First-principles data

Formula	Space group	Method	Elastic constant C11 [GPa]	Elastic constant C12 [GPa]	Elastic constant C13 [GPa]	Elastic constant C33 [GPa]	Elastic constant C44 [GPa]
hexagonal Ni3Cu4Ge2	P-62m	r²SCAN	262	154	124	230	51.3